the gas-phase reaction Si(OH)(OtBu)3 → Si(OH)2(OtBu)2 + Me2C=CH2
functional: PBE0-D3(BJ)
magnitude of the imaginary frequency at the transition state: 1356 cm⁻¹
C-H distance of the breaking bond at the TS: 1.243 Å
O-C distance of the breaking bond at the TS: 2.221 Å
internuclear distance of the partially formed O-H bond in the activated complex: 1.434 Å

gas-phase dissociative electron attachment e⁻ + SiMe2(iPr) → SiMe(iPr)⁻ + CH3
functional: CCSD(T)//ωB97X-D3(BJ)
remark: not checked against measurements
0 K thermochemical threshold energy: 2.08 eV

an isolated pair of neutral Xe and Ta atoms, lowest electronic state found, relative to the separate atoms
functional: scalar-relativistic PBE0
remark: not checked against measurements; lacks spin-orbit coupling, which matters here
energy relative to the separated atoms at R = 1.2 Å: 140.0 eV
energy relative to the separated atoms at R = 1.3 Å: 96.15 eV
energy relative to the separated atoms at R = 1.4 Å: 66.29 eV
energy relative to the separated atoms at R = 1.5 Å: 45.43 eV
energy relative to the separated atoms at R = 1.6 Å: 31.21 eV
energy relative to the separated atoms at R = 1.8 Å: 14.85 eV

alpha-Al2O3 (space group #167), Mo interstitial
functional: G0W0 from r²SCAN + r²SCAN relaxation energies
remark: a lower state may be missing; less sure for a partly filled d or f shell; the host's gap may be too narrow; not converged with the cell's size; not checked against measurements
(0/1+) level relative to the valence band maximum: 6.82 eV